Crystal  Space group  Functional  Remark  Orientationally averaged effective hole mass (harmonic average) [m_0]
trigonal Ge2Ga2O5  P-3m1, trigonal  LDA  -  1.061
trigonal cesium platinum carbide (Cs2PtC2)  P-3m1, trigonal  SCAN  doubtful  0.353